Calculated properties

According to PBE, BaCaZrSnO6 (space group F-43m) (on the lattice of BaPbZrSnO6) has a ⟨dNN⟩ of 2.254 angstrom and a Ca-site bond length averaged over the 12 nearest neighbours of 2.949 angstrom.